First-principles data

Formula  Space group  System  Functional  Result
monoclinic NbTe2  C2/m, No. 12  point defect Na_Nb (site 2 of 2), 1 in 9  r²SCAN+SOC  density of states within about 0.4 eV of the Fermi energy 0.470 states/eV per atom
Cd1 Ge2 Y2  P4/mbm, No. 127  point defect Ga_Ge, 1 in 12  LDA  density of states within about 0.4 eV of the Fermi energy 0.363 states/eV per atom
Co1 Mg8  P-62m, No. 189  -  GGA-PBEsol  density of states within about 0.4 eV of the Fermi energy 0.587 states/eV per atom
Co3 Nb1 Ru3 Ta1  P-4m2, No. 115  -  rSCAN  density of states within about 0.4 eV of the Fermi energy 1.050 states/eV per atom
SrZn11  I41/amd  Au substituting for Zn (site 1 of 3), 1 in 22  r²SCAN  density of states within about 0.4 eV of the Fermi energy 0.196 states/eV per atom
Al1 Mg1 Y4 Zn2  R-3m, No. 166  point defect La_Y (14-fold site), 1 in 16  r²SCAN  density of states within about 0.4 eV of the Fermi energy 0.778 states/eV per atom
Fe1 Ir7  I4/mmm, No. 139  point defect Cu_Fe, 1 in 4  HSEsol  density of states within about 0.4 eV of the Fermi energy 0.579 states/eV per atom; spin polarization around the Fermi energy -4.02 %; net spin magnetisation per cell 4.83 μ_B; maximum site-projected spin moment 3.715 μ_B
N4 Ti1 Zr3  P-1, No. 2  point defect Zr_Ti[0], 32-atom cell  BEEF-vdW  density of states within about 0.4 eV of the Fermi energy 0.378 states/eV per atom
Ge2 Hf3  P4/mbm, No. 127  point defect Ir_Ge, 1 in 12  rev-vdW-DF2  density of states within about 0.4 eV of the Fermi energy 0.666 states/eV per atom
B2 RuAl  Pm-3m, No. 221  point defect Be_Ru, 1 in 16  GGA-PBEsol  density of states within about 0.4 eV of the Fermi energy 0.694 states/eV per atom
Pd3Te4  C2/m  -  vdW-DF-cx  density of states within about 0.4 eV of the Fermi energy 0.443 states/eV per atom
SrCu7O12  Im-3  -  GGA-PBEsol  density of states within about 0.4 eV of the Fermi energy 0.594 states/eV per atom